At the r²SCAN+rVV10 level, a freestanding (010)-oriented antipolar Pbca ZrO2 thin film with a thickness of 6 cation layers (indexed on a 10.1 × 5.3 × 5.1 Å cell, with 2 HF taken up on each face per 51 Å² cell) (remark: not checked against measurements) shows a mean bond length in cation layer 1 (counted from the surface, mean of both faces) of 2.112 Å, a mean bond length in cation layer 2 (counted from the surface, mean of both faces) of 2.148 Å and a mean bond length in cation layer 3 (counted from the surface, mean of both faces) of 2.150 Å.
According to r²SCAN+rVV10, a free-standing (100) film of 6 cation layers cut from antipolar orthorhombic (Pbca) Hf0.5Zr0.5O2 (indexed on a 10.0 × 5.2 × 5.1 Å cell, Hf and Zr in alternate planes, with 1 NH3 taken up on each face per 27 Å² cell) (remark: not checked against measurements) has a mean bond length in cation layer 1 (counted from the surface, mean of both faces) of 2.114 Å, a mean bond length in cation layer 2 (counted from the surface, mean of both faces) of 2.138 Å and a mean bond length in cation layer 3 (counted from the surface, mean of both faces) of 2.143 Å.